Task: estimate the r2SCAN result for NaThGeH (P-6m2).
Answer: E_f -0.3 eV/atom